r2SCAN meta-GGA predicts that InBeLa3S7 in P63, #173 (remark: signs depend on the cell's orientation) has a piezoelectric charge constant (d14) of -2.5 pC/N, a piezoelectric charge constant (d15) of 5.5 pC/N, a piezoelectric charge constant (d31) of 6.5 pC/N and a piezoelectric charge constant (d33) of -23.5 pC/N.
r²SCAN and HSE06 predicts that CuCaSrO3 in Imm2, #44 (remark: signs depend on the cell's orientation) has a piezoelectric charge constant (d15) of -5.1 pC/N, a piezoelectric charge constant (d24) of 4.3 pC/N, a piezoelectric charge constant (d31) of 1.3 pC/N, a piezoelectric charge constant (d32) of -0.6 pC/N and a piezoelectric charge constant (d33) of -1.3 pC/N.